When NaGdSe2 [R-3m] is calculated with r2SCAN with spin–orbit coupling, the magnetic anisotropy energy density is 0.10 MJ/m³ and the magnetic anisotropy energy (MAE) is 0.064 meV per magnetic atom.
We ran r2SCAN on SrLa2Ir [R-3m] and found that its Vzz(Ir) is -3.56 ×10²¹ V/m², its EFG asymmetry parameter η at the Ir site is 0.00, its Ir quadrupolar coupling constant CQ (absolute value) is 70.3 MHz and its highest NQR transition frequency for Ir is 35.1 MHz.